First-principles data

[DFT (PBE)] Pd2GeSi [P21], (100) surface, 4.9 Å film (remark: doubtful: it includes the strain energy of another functional's geometry): surface energy = 0.58 J/m2
[MACE-MPA-0 (machine-learned potential)] wurtzite CuCl [P63mc], (11-20) surface, 3.8 Å film: surface energy = 0.00 J/m2
[DFT (PBEsol)] AlBP2 [C2/m], (100) surface plane, 17.7 Å thick: surface energy = 0.78 J/m2
[r2SCAN+D4] hessite (disilver telluride), (010) surface plane, 4.5 Å thick (remark: doubtful: it includes the strain energy of another functional's geometry): surface energy = 0.44 J/m2
[CHGNet 0.3.0+D3(BJ) (machine-learned potential)] orthorhombic perovskite sodium trifluorozincate, (001) surface plane, 10.8 Å thick: surface energy = 0.64 J/m2
[optB88-vdW] TiTaCAl [R3m], (11-20) surface plane, 6.1 Å thick (remark: doubtful: it includes the strain energy of another functional's geometry): surface energy = 2.64 J/m2
[DFT (PBEsol)] delta-TaNi3, (100) surface plane, 10.6 Å thick (remark: doubtful: it includes the strain energy of another functional's geometry): surface energy = 2.62 J/m2
[DFT-LDA] MnP-type chromium monoarsenide, (010) surface plane, 7.2 Å thick (remark: doubtful: it includes the strain energy of another functional's geometry): surface energy = 1.63 J/m2
[DFT (PBE)] MgCd2ZnTe4 [Cm], (010) surface, 11.5 Å film: surface energy = 0.22 J/m2
[PET-OMAD-S (machine-learned potential)] D022 NbPd3 [I4/mmm], (100) surface, 3.9 Å film: surface energy = 2.11 J/m2
[DFT (PBEsol)] δ-titanium(II) hydride [Fm-3m], (111) surface plane, 7.7 Å thick (remark: doubtful: it includes the strain energy of another functional's geometry): surface energy = 1.58 J/m2
[PET-OMat-S (machine-learned potential)] SnSi4C3Ge2 [I-4m2], (100) surface, 5.2 Å film: surface energy = 1.08 J/m2
[PET-OMat-S (machine-learned potential)] Hf2TiMoC4 [C2/m], (010) surface plane, 6.3 Å thick: surface energy = 2.91 J/m2
[r2SCAN+rVV10] ordered Mg0.5Zn0.5Te [P3m1], (11-20) surface plane, 11.2 Å thick (remark: doubtful: it includes the strain energy of another functional's geometry): surface energy = 0.38 J/m2
[PBEsol+D3(BJ)] LiMgN [P42/mmc], (101) surface, 11.5 Å film (remark: doubtful: it includes the strain energy of another functional's geometry): surface energy = 1.36 J/m2
[PET-OMat-S (machine-learned potential)] KMnS2 [C2/c], (001) surface plane, 9.7 Å thick: surface energy = 0.52 J/m2
[LAK] SnS2 (stannic sulfide) [Fd-3m], (001) surface plane, 10.4 Å thick (remark: doubtful: it includes the strain energy of another functional's geometry): surface energy = 0.38 J/m2
[DFT-LDA] lautite (CuAsS) [Pnma], (100) surface plane, 22.5 Å thick (remark: doubtful: it includes the strain energy of another functional's geometry): surface energy = 0.67 J/m2
[r2SCAN meta-GGA] HgCdSTe [R3m], (11-20) surface, 6.7 Å film: surface energy = 0.24 J/m2
[WC] ordered Sb2Se1.5Te1.5 [C2/m], (010) surface plane, 6.2 Å thick (remark: doubtful: it includes the strain energy of another functional's geometry): surface energy = 0.62 J/m2
[SCAN] ordered Ag2Se0.5Te0.5 [Pc], (010) surface plane, 8.7 Å thick (remark: doubtful: it includes the strain energy of another functional's geometry): surface energy = 0.41 J/m2
[MEAM (force field)] PtCu5 [P-3m1], (10-10) surface plane, 4.5 Å thick: surface energy = 1.38 J/m2
[MACE-MPA-0 (machine-learned potential)] BiSeCl (bismuth selenide chloride) [Pnma], (010) surface plane, 6.2 Å thick: surface energy = 0.40 J/m2
[SCAN] wurtzite AlN [P63mc], (11-20) surface, 9.4 Å film (remark: doubtful: it includes the strain energy of another functional's geometry): surface energy = 2.50 J/m2